formula & symmetry & case & theory & remark & result \\
\hline
tetragonal Nb2Ni & I4/mcm, tetragonal & +0.8% isotropic strain within the (100) plane & MACE-MPA-0 (machine-learned potential) & - & E_strain 1.229 meV/atom; mean in-plane stress σ∥ (positive = tensile) 1.514 GPa \\
orthorhombic V5Ni & Cmmm, orthorhombic & P = 6 GPa & HISS & - & calculated bandgap 0.0 eV \\
CuInSb & P4/nmm & - & PBEsol & - & enthalpy of formation 0.0 eV per atom \\
orthorhombic CuInSTe & I212121, orthorhombic & - & r²SCAN & without LO-TO splitting & ω_max(Γ) 275 1/cm \\